DFT results

- TaZnNdCaO₆ in F4̄3m: LAK magnetic moment 0.32 μB per atom
- Cd₃SeTe₂ in P3m1, -3.6% [0001] uniaxial strain, lateral dimensions fixed: bond-order (force field) energy relative to the unstrained cell 7.860 meV/atom, uniaxial stress, positive in tension -2.166 GPa
- In₃N₂Sb in P3m1: PBEsol density 6.858 g/cm³, mean distance to the nearest neighbour 2.369 Å, lattice constant a 3.502 Å, lattice constant c 22.53 Å, mean distance from the N site to its 4 nearest neighbours 2.154 Å
- Mn2SeTe in P-6m2, -1.2% biaxial strain in the (0001) plane: PET-OMat-S (machine-learned potential) energy relative to the unstrained cell 1.352 meV/atom, mean in-plane stress, positive in tension -0.783 GPa
- SnS₂, 2D slab: LDA ionization energy 6.88 eV
- rutile GeO₂ in P4₂/mnm, -2% axial strain in the [100] direction: MACE-MPA-0 (machine-learned potential) energy relative to the unstrained cell 2.421 meV/atom, uniaxial stress, positive in tension -3.986 GPa
- HfSnSSe3 in P3m1, at 1.5 GPa: PET-OMat-S+D3(BJ) (machine-learned potential) volume 23.3 Å³ per atom
- Al₃InO₆ in R3: PBEsol volume 9.5 Å³ per atom